{"compound": "CaNi3Ga2", "space_group": "P6/mmm", "method": "r2SCAN+rVV10", "theoretical density [g cm⁻³]": 6.72, "signed distance to the hull of all other phases (positive above) [meV/atom]": 12, "cohesion energy [eV/atom]": 4.28, "DOS at the Fermi level [per eV per atom]": 0.36}
{"compound": "ZnIn2SnO6", "space_group": "#146", "method": "HSE06 with spin-orbit coupling where it matters, over all directions", "electron band mass [m0]": 0.23}